Calculated properties

compound; case; functional; remark; Bader charge of B (ground state) [e]; change in the Bader charge of B (from the perfect crystal) [e]
hexagonal boron nitride; N vacancy defect, at the measured lattice, charge +1, atom: B with 2 N at 1.41 to 1.42 Å, 1.5 Å from the defect; r²SCAN; the vacancy's electrons may be shared out unevenly; 1.70; -0.52